Calculated properties

At the RPBE + transition-state theory with r2SCAN vibrations level, WSi2 (tungsten disilicide) in I4/mmm (stoichiometric crystal) (remark: the same calculation in r2SCAN missed its lab check on diffusion in compounds; may not be converged with the cell's size; a lower path may exist) shows a local Arrhenius slope −k_B ∂ln D/∂(1/T) at 300 °C for net-transport, non-tracer D of Si along c of 2.84 eV, a log10 of the mass-transport (non-tracer) diffusion coefficient of Si along the c axis in cm²/s at 100 °C of -39.1, a log10 of the mass-transport (non-tracer) diffusion coefficient of Si along the c axis in cm²/s at 300 °C of -25.7 and a log10 of the mass-transport (non-tracer) diffusion coefficient of Si along the c axis in cm²/s at 400 °C of -22.0.